DFT results

an isolated pair of neutral Co and Cs atoms, lowest electronic state found, relative to the separate atoms; scalar-relativistic PBE0 (remark: not checked against measurements); energy relative to the separated atoms at R = 2.2 Å: 0.327 eV; energy relative to the separated atoms at R = 2.4 Å: -0.311 eV
an isolated pair of neutral Ga and Ag atoms, lowest electronic state found, relative to the separate atoms; scalar-relativistic Hartree-Fock (remark: not checked against measurements); energy relative to the separated atoms at R = 2.2 Å: 0.374 eV